First-principles data

trigonal Bi2C7Ti9 (P-3m1, #164); r²SCAN; modulus of rigidity (G): 98 GPa; Young's modulus E: 246 GPa
tetragonal Pt2ScZr2 (I4/mmm, #139); r²SCAN; modulus of rigidity (G): 50 GPa; Young's modulus E: 134 GPa